MgCdTeSe [#160] was studied in r²SCAN+rVV10, where its formation enthalpy equals -0.92 eV per atom.
Within DFT-r2SCAN, elpasolite Cs2NaYF6 [Fm-3m] is found to have an average on-site IFC (Cs) of 39 N/m, an average on-site IFC (Na) of 51 N/m, an average on-site IFC (Y) of 293 N/m and an average on-site IFC (F) of 73 N/m.
Within r²SCAN with spin–orbit coupling, positive charge carriers (holes) in Ag2SiO3 [#19] (remark: The undoped crystal's own electrons and holes change the coefficient by 10 μV/K or more up to 10¹⁹ per cm³ at 900 K, and the second set's often at heavier doping and lower temperature too. Those values, of which some even have their sign reversed, hang on the gap, and on giving electrons and holes the same relaxation time. r2SCAN usually makes a gap too narrow. HSE06 gives these bands a gap of 2.00 eV) is found to have a max. power factor/τ (T = 300 K) of 6.7 ×10¹⁰ W/(m K² s), a max. power factor/τ (T = 600 K) of 11 ×10¹⁰ W/(m K² s) and a max. power factor/τ (T = 900 K) of 14 ×10¹⁰ W/(m K² s).
Mn3SnO8 [#186] was studied in r²SCAN+U, where its ω_max equals 780 1/cm, its arithmetic mean of the phonon frequencies equals 430 1/cm, its θD (from mean phonon frequency) equals 825 K, its largest phonon DOS gap equals 25 1/cm, its zero-point vibrational energy (ZPVE) equals 79.9 meV per atom and its specific heat cv at 298 K equals 0.506 J g⁻¹ K⁻¹.